Simulation summary

sinoite (Si$_2$N$_2$O), +2.4% biaxial (010) strain at constant perpendicular cell length by PBEsol => mean distance to the nearest neighbour 1.688 Å, shortest distance from Si to its first shell of neighbours 1.649 Å, longest distance from Si to its first shell of neighbours 1.752 Å
SrPbTi$_2$O$_6$ (space group Fm-3m), +1.5% axial strain along [111] at fixed cross-section by PBE => mean distance to the nearest neighbour 2.150 Å, shortest distance from O to its first shell of neighbours 1.988 Å, longest distance from O to its first shell of neighbours 1.988 Å
wurtzite InAs (space group P63mc), +2% uniaxial strain along [1-100], other dimensions held by PBE => mean distance to the nearest neighbour 2.695 Å, shortest distance from As to its first shell of neighbours 2.695 Å, longest distance from As to its first shell of neighbours 2.706 Å
TiCr$_2$Ge$_6$ (space group C222), -4.5% biaxial (001) strain at constant perpendicular cell length by PBE => mean distance to the nearest neighbour 2.561 Å, shortest distance from Ge to its first shell of neighbours 2.540 Å, longest distance from Ge to its first shell of neighbours 2.666 Å